Calculated properties

When Ir on Y's site in YAG (Y3Al5O12) (Ia-3d) is calculated with DD-RSH-CAM (remark: spin-orbit coupling matters here, and is left out; less sure for a partly filled d or f shell; a charge may not be stable; the carriers may be the host's own; the host's gap may be too wide), the charge-state transition level (+4/+3) referenced to the VBM is 0.23 eV and the charge-state transition level (+4/+3) under the CBM is 7.85 eV.
When an In atom (bonded to 4 O and 1 H; to 5 O without the defect; 2.37 Å from the defect) at an O vacancy holding one H (charge +1; as H on metal; the missing O was bonded to 4 In; nearest metals In at 2.0 Å, In at 2.3 Å, In at 2.4 Å, In at 2.8 Å and In at 4.0 Å) in amorphous form of In2O3 is calculated with r2SCAN meta-GGA (remark: not checked against measurements; a learned potential made the glass; without the cell's charged background, about 0.2 eV higher per unit of positive charge; with the core hole its sign may differ), the ΔE_B(In 1s, initial state) with respect to the pristine-film In average is 0.35 eV and the initial-state chemical shift of the In 1s XPS binding energy from the same atom's defect-free value is 0.48 eV.
We ran DFT (PBEsol) on vacancy-compensated Sr-doped Pca2₁ ZrO2, Sr on 6.25% of cation sites and vacancies on 3.12% of O sites (lattice-matched to the polar phase's (001) plane under +2% biaxial strain, own minimum-energy orientation, cation disorder from a single Zr30Sr2O62 SQS) (remark: not checked against measurements) and found that its energy relative to the polar orthorhombic Pca2_1 film is -16.7 meV per formula unit.
When the tetragonal P42/nmc phase of ZrO2 with sulfur on 3.12% of the anion sites (Zr32O62S2 supercell, zero stress) is calculated with DFT (PBEsol) (remark: the same calculation in r2SCAN+rVV10 missed its lab check; the tetragonal cell is distorted, and is tetragonal only on average), the total energy relative to the ferroelectric orthorhombic phase (Pca21) is 35.1 meV per formula unit.
When a Zn atom (bonded to 4 O at 1.87 to 2.06 Å) in a-InGaZnO (In:Ga:Zn = 1:2:1) (no defects, quench #7) is calculated with LAK on r²SCAN geometries (remark: such values missed their lab check; a learned potential made the glass), the C_Q (e²qQ/h) of ⁶⁷Zn is -20.4 MHz.
We ran r2SCAN meta-GGA on a substitutional Li impurity at the Ga site adjacent to a substitutional Mg impurity at the Ga site (LiGa–MgGa) in gallium nitride (charge -1, C1 but nearly Cs symmetry, local vibrational mode: the 3rd highest of 5, mostly of atoms other than the defect's Li, in a phonon gap) (remark: its lab check passed, but had no case like this; a nearby empty level may soften the modes too much) and found that its harmonic wavenumber is 411 cm-1, its harmonic frequency with ⁶Li replacing ⁷Li at the defect's Li site is 413 cm-1 and its ν̃_harm (¹⁴N → ¹⁵N at an N 2.17 Å from the defect Li) is 404 cm-1.
When a substitutional C impurity at the N site adjacent to a substitutional Mg impurity at the Al site (CN–MgAl) in aluminum nitride (lowest-energy configuration for each charge state) is calculated with HSE06 hybrid DFT (remark: the pair may not be bound; not checked against measurements), the charge-state transition level (-1/-2) referenced to the VBM is 3.06 eV, the pressure dependence of the (-1/-2) level above E_V, d(E_T − E_V)/dP is 6 meV/GPa and the shift per unit pressure of the (-1/-2) trap depth measured from the conduction band edge, E_C − E_T is 38 meV/GPa.
When Si–N bond cleavage in Si(CH3)(NH2)2-NHSiH3 (a cluster model of SiCN) by H3PO4 together with H3O⁺ in aqueous solution (microsolvated by 3 additional H2O, c(preassociated etchant) = 1 mol/L, associative path) is calculated with PBE0-D3(BJ)/SMD//B3LYP-D4 (remark: this method missed its lab check), the product-complex free energy at 25 °C, referenced to the free reactants is -90.3 kJ/mol.
When the bimolecular gas-phase abstraction step SiCl3 + SnCl2 → SiCl4 + SnCl is calculated with transition-state theory with Eckart tunneling on ωB97M-V//ωB97X-D3(BJ) (remark: overstated, as the saddle lies below the reactants), the log10 of the fraction of collisions leading to reaction at 100 °C (high-pressure limit) is -1.9, the log10 of the fraction of collisions leading to reaction at 200 °C (high-pressure limit) is -2.8, the log10 of the fraction of collisions leading to reaction at 300 °C (high-pressure limit) is -3.3 and the log10 of the fraction of collisions leading to reaction at 400 °C (high-pressure limit) is -3.7.
We ran r²SCAN-D4/SMD//B3LYP-D4 on the aqueous cleavage of the Al-O bond of Al(OH)2(H2O)-OSi(OH)3 (a cluster model of a silicate of Al) by water (helped by NH3) (3 further explicit waters, etchant at 1 mol/L, hydrolysis) (remark: this method missed its lab check; includes the metal's uptake of water; the metal may hold too few waters; forms with a further bridge, which can be much lower, were left out) and found that its transition-state Gibbs energy measured from the separated reactants, for breaking of the Al-O bond and transfer of H, 25 °C is 15.5 kJ/mol.
When Si on the Co site at the coincidence interface between B20 CoSi(001) and Ti-terminated TiN(111) (antisite areal density 1/1.15 nm⁻², 6:15 coincidence-site supercell, twisted by 0°, with 1.5% and -2.4% strain on TiN) is calculated with RPBE (remark: the same calculation in r2SCAN missed its lab check; an idealized interface, with no sites tried inside the TiN; the interface was relaxed in a higher electronic state; the conductor would break within itself first), the change in work of separation per antisite atom from the Rice–Wang model, antisite on the TiN fracture surface, negative for embrittlement is -0.62 eV.
When vacancy-assisted Pt migration in titanium disilicide (Cmcm, orthorhombic) (on the Ti site, paired with a V_Ti, axes a < c < b, rich limits from the pure elements or spontaneous vacancy formation, competing phases ignored) is calculated with r2SCAN meta-GGA (remark: this method missed its lab check; diffusion in real samples may be far faster), the activation energy of diffusion with equilibrium vacancies, Ti-rich is 6.46 eV and the activation energy of diffusion with equilibrium vacancies, Si-rich is 5.05 eV.
When Se on Si's site next to interstitial F in diamond cubic Si (Fd-3m) (charge 0, spin 1/2, about Cs symmetry, nucleus: Se with 3 Si at 2.41 to 2.42 Å and 1 F at 2.50 Å, part of the defect, 2.42 Å from the atom with the most spin) is calculated with DD-PBE0 on HSE06 geometries (remark: probably depends on the cell's size; sensitive to the k-mesh; the isotropic part lacks core polarization), the isotropic part of the ⁷⁷Se hyperfine interaction is 484 MHz and the uniaxial hyperfine parameter (A∥ − A_iso)/2 of selenium-77 is 20.3 MHz.
When the reaction N-H* + Sb(NMe2)3 → N-Sb(NMe2)2* + HNMe2 (first ligand exchange) on β-Si3N4(0001) with 6.0 NH2 and 6.0 NH per nm² (1.50 nm² cell) is calculated with ωB97M-V//r²SCAN+rVV10 with a CCSD(T) cluster correction (remark: r2SCAN+rVV10 missed its lab check on barriers; includes a rearrangement after desorption), the overall energy barrier including desorption (largest rise from any state to a later one) is 1.02 eV.
We ran DFT (PBEsol) on substitutional Ga on the Nb site at the 1/2⟨111⟩ screw dislocation in niobium (Im-3m, cubic) (Burgers vector b = 1/2⟨111⟩, ξ = ⟨111⟩, linear defect density of 1 per 8.5 Å) and found that its bulk value of the shortest Ga bond length is 2.82 Å and its Löwdin charge of Ga in the bulk is -0.81 e.
When B3-type AlN with Dy at 25% cation-site occupancy (0 GPa, Al36Dy12N48 quasirandom supercell, single configuration) is calculated with DFT (PBEsol) (remark: not checked against measurements), the unit-cell dimension a is 4.585 Å.